DFT results

## LiBiS<sub>2</sub> in #141
hybrid DFT (HSE06) results
theoretical E<sub>gap</sub>: 1.10 eV

## Cu5V12O30 in C2/m
DFT (r2SCAN) results
theoretical E<sub>gap</sub>: 0.00 eV

## Mg<sub>4</sub>V<sub>2</sub>O<sub>9</sub> in #165
DD-r²SCANH results
theoretical E<sub>gap</sub>: 4.24 eV

## RbLiBa2Th4CO3F12 in C2/m
r²SCAN+rVV10 results
theoretical E<sub>gap</sub>: 2.11 eV